Calculated properties

Compound & Space group & Case & Functional & Remark & Result & experiment \\
\hline
β-Ge3N4 & P63/m & - & PBEsol & - & calculated largest spacing between adjacent energy levels near the Fermi level 2.089 eV; calculated HOMO-LUMO gap 2.089 eV & - \\
LuScGa2O6 & P-3m1 & - & MACE-MPA-0 (machine-learned potential) & - & G_VRH 78.77 GPa; E_VRH 204.3 GPa; highest Γ-point phonon frequency of the simulation cell 651.5 cm-1; Poisson's ratio (Hill) 0.297; longitudinal acoustic velocity (polycrystalline average) 6.506 km s⁻¹; vt (polycrystal) 3.497 km s⁻¹ & - \\
(11-20) SrLa surface & P-6m2 & film thickness 11.6 Å & PBE+D3(BJ) & doubtful: it includes the strain energy of another functional's geometry & surface energy σ 0.7 J/m² & - \\
CuAl2 & P-3m1 & Mn substituting for Cu, 1 in 9 & PBEsol & doubtful & N(E) within ~0.4 eV of EF 0.342 states/eV per atom & - \\
Pb2SbAs3O12 & P312 & - & PBEsol & - & mh* (harmonic average over directions) 0.626 m_e & - \\
wurtzite SiGe & P63mc & (11-20) surface, 3.9 Å film, hydrogen-capped & LDA & - & ionization potential 5.4 eV & - \\
ScSb3Se2Te4 & Pm & - & r2SCAN+rVV10 & doubtful & average electron effective mass 0.30 m_e & - \\
TiMo6 & P-1 & neutral C interstitial, 28-atom cell & r2SCAN+D3(BJ)-ATM & - & N(E) within ~0.4 eV of EF 0.577 states/eV per atom & - \\
TaNb2N3 & P-62m & - & revTPSS & - & N(E) within ~0.4 eV of EF 0.090 states/eV per atom & - \\
(001) PdNi2 surface & C2/c & film thickness 6.3 Å & PBEsol & - & vacuum work function 5.2 eV & - \\
(0001) EuCd2As2 surface & P-3m1 & film thickness 21.8 Å & PBE & - & maximum local spin moment 6.601 μ_B & - \\
AlGaSeS & - & isolated sheet & PET-OMat-S (machine-learned potential) & doubtful: the cell and its end members may not have kept one structure & mixing energy relative to isostructural Al2SeS and Ga2SeS sheets -27.32 meV per atom & - \\
La2AuZn & P4/mmm & (110) surface, 10.7 Å film & PBE & - & mean distance to the closest neighbouring atom 3.134 Å; film thickness measured between the outermost atomic centers 8.030 Å; min. internuclear distance 3.086 Å & - \\
Hf2TiSnS8 & Pm & isolated sheet, 1L & PBE+D3(BJ) & - & mean distance to the closest neighbouring atom 2.496 Å; vertical distance between the top and bottom atoms 3.111 Å; unit-cell parameter a 3.575 Å; b-axis length 12.45 Å & - \\
Nb2O5 & P21/m & sheet, 2 layers & PBE+D2 & - & ionization potential 9.3 eV & Nb2O5 (phase not stated): ionisation energy 7.79 eV \\
CoNi2PdGe2Si2 & Pm & - & RPBE & doubtful: it includes the strain energy of another functional's geometry & energy relative to the composition-weighted average of CoNi3Ge2Si2 and CoPd3Ge2Si2 in their Pm forms 13.19 meV per atom & - \\
Cd2SeTe & R3m & (11-20) surface, 8.9 Å film & vdW-DF & - & calculated Eg 1.3 eV & - \\
Hf2TiSnO8 & Immm & neutral O vacancy (next to 2 Hf and 1 Sn), simulation box of 24 atoms & HSE06 & - & calculated largest spacing between adjacent energy levels near the Fermi level 2.183 eV; calculated HOMO-LUMO gap 2.183 eV & - \\
rock-salt BaO & Fm-3m & (001) surface, 5.5 Å film & r2SCAN & - & electron affinity (EA) 0.8 eV & BaO (Fm-3m): electron affinity 1 eV \\
TlGaTe2 & I4/mcm & - & PBE & - & formation enthalpy -0.4 eV/atom & - \\
SnSiO4 & - & (100) thin film, thickness: approx. 9 Å, indexing: ordered cell & PBE & - & unit-cell parameter a 4.526 Å; b-axis length 5.974 Å; mean distance to the closest neighbouring atom 1.767 Å; vertical distance between the top and bottom atoms 8.826 Å & - \\
RuGe & Pm-3m & - & PET-OMAD-S (machine-learned potential) & - & longitudinal acoustic velocity (polycrystalline average) 5.552 km s⁻¹; vt (polycrystal) 2.814 km s⁻¹; ΘD (elastic) 394.8 K & - \\
SrH2 & - & (001) thin film, approximately 14 Å thick, with Cl on the outermost H sites & PBEsol & - & calculated Eg 3.1 eV & - \\
Ta3N5 & - & (001) film, about 10 Å thick & PBE & - & electron affinity (EA) 3.5 eV & - \\